Calculated properties

Compound	Space group	Theory	Remark	Formation energy [eV per atom]
Hf2GaC	P63/mmc	LAK	-	-0.8
MgScCuZn	F-43m	SCAN	doubtful: it includes the strain energy of another functional's geometry	-0.3
TiMo2	P4/nmm	hybrid DFT (HSE06)	doubtful: it includes the strain energy of another functional's geometry	0.0
SiGe5	P63mc	DFT-PBEsol	-	0.0
W2Ti3C5	P-6m2	hybrid DFT (HSE06)	doubtful: it includes the strain energy of another functional's geometry	-0.2
ordered BaAs1.25P1.75	P1	DFT (r2SCAN)	-	-0.8
RbAgSeTe2	C2/c	vdW-DF3-opt2	doubtful: it includes the strain energy of another functional's geometry	-0.4
Cs2CdSeS	Ima2	SCAN+rVV10	-	-1.2